Simulation summary

When CdS (hexagonal, P63mc) at ambient pressure is measured, the static permittivity is 8.9 (single crystal).
Task: estimate the DFT (PBE) result for zincblende cadmium sulfide (at p = 4 GPa) (remark: doubtful).
Answer: static dielectric constant 9.3

Task: estimate the DFT (PBE) result for Ag1 O6 Sb1 Ti2 (R3, No. 146) (biaxially strained by -1.5% in the (0001) plane).
Answer: lattice constant a 5.131 Å, lattice constant c 17.72 Å, density 5.194 g/cm³, mean distance to the nearest neighbour 1.978 Å, shortest distance from O to its first shell of neighbours 1.860 Å and longest distance from O to its first shell of neighbours 2.111 Å

Q: What does PBE+U give for MnFeW2O8 (C2/m)?
A: The formation energy is -2.04 eV per atom.

Q: What does DFT (PBE) give for Ca2 Co1 Ge2 Ni2 (Pmma, No. 51)?
A: The net magnetic moment is 0.00 μB per atom.

Q: What does PET-OMAD-S (machine-learned potential) give for Co6 Li1 P4 (P-6m2, No. 187) (biaxially strained by -1% in the (11-20) plane)?
A: The volume is 10.7 Å³ per atom.

Q: What does MACE-MPA-0 (machine-learned potential) give for FeSbO4 (iron antimonate) (Cmmm, No. 65) (uniaxial strain ∥ [010]: -1.2%)?
A: The highest zone-centre vibration of the computed cell is 661.6 cm⁻¹, the energy relative to the unstrained cell is 1.050 meV/atom and the uniaxial stress, positive in tension is -2.436 GPa.

Task: estimate the DFT (r2SCAN) result for Br6 Cs2 Mg1 Pb1 (P4/mmm, No. 123).
Answer: density 4.398 g/cm³, mean distance to the nearest neighbour 2.981 Å, lattice constant a 5.751 Å, lattice constant c 11.15 Å and mean distance from the Mg site to its 6 nearest neighbours 2.770 Å

Q: What does DFT (PBE) give for Ge1 Ni2 Si1 (Pmc21, No. 26) (+3% strain along the [001] axis, no transverse cell relaxation)?
A: The density of states within about 0.2 eV of the Fermi level is 0.316 states/eV per atom and the uniaxial stress, positive in tension is 6.763 GPa.

Q: What does PBE+U give for Cr3 F6 Na1 O2 (P21/c, No. 14)?
A: The volume is 11.7 Å³ per atom.

Task: estimate the MACE-MPA-0 (machine-learned potential) result for Al1 Ga3 N3 Sb1 (P3m1, No. 156) (remark: doubtful: it relaxed to a cell whose proportions differ from the given one's by over 8%).
Answer: volume 14.7 Å³ per atom

Q: What does DFT (PBE) give for Al5 Nb1 Ti2 (Pmm2, No. 25) (biaxially strained by -3% in the (100) plane)?
A: The volume is 15.6 Å³ per atom.

Task: estimate the DFT (r2SCAN) result for Hf1 O8 Si2 Zr1 (I-4m2, No. 119).
Answer: formation energy -3.44 eV per atom

Task: estimate the GFN1-xTB (tight binding) result for Mo1 Nb1 S8 W2 (P3m1, No. 156) (biaxially strained by -1% in the (0001) plane).
Answer: density of states within about 0.4 eV of the Fermi level 0.258 states/eV per atom, energy relative to the unstrained cell 2.076 meV/atom and mean in-plane stress, positive in tension -2.099 GPa

Q: What does EAM (force field) give for Fe1 Ni6 Pt1 (Fm-3m, No. 225) (biaxially strained by -1.5% in the (001) plane)?
A: The volume is 11.0 Å³ per atom.

Task: estimate the Stillinger-Weber (force field) result for Cd1 Hg1 Te4 Zn2 (I-4, No. 82).
Answer: shear modulus (Hill average) 18.59 GPa, Young's modulus (Hill average) 49.34 GPa, elastic constant C11 66.53 GPa, elastic constant C12 35.90 GPa, elastic constant C13 38.71 GPa and elastic constant C33 68.49 GPa

Task: estimate the DFT-LDA result for MnCo3 (P63/mmc) (remark: doubtful: it includes the strain energy of another functional's geometry).
Answer: energy relative to the Pmmm structure -41.43 meV/atom